First-principles data

[r²SCAN+rVV10] CdSb2 [I4122]: incompressibility = 36 GPa
[r2SCAN] Cs2LiTbCl6 [Fm-3m]: incompressibility = 23 GPa
[r²SCAN+rVV10] Hg4SiSe6 [Cc]: incompressibility = 37 GPa
[r2SCAN] PrFeSi2 [Cmcm]: incompressibility = 102 GPa
[r²SCAN+rVV10] NdSmTe3 [Pnma]: incompressibility = 57 GPa
[r²SCAN+U+rVV10] MnFe3O5 [Cmcm]: incompressibility = 189 GPa
[r2SCAN] Li3FeCr2O6 [C2/m]: incompressibility = 136 GPa
[r2SCAN] Bi(N3)3 [P-1]: incompressibility = 19 GPa